Calculated properties

- Li2ThO3 [C2/c]: DFT-r2SCAN average volume per atom 14.2 Å³ per atom
- TcIr3PtBe3 [No. 38]: DFT-r2SCAN average volume per atom 12.1 Å³ per atom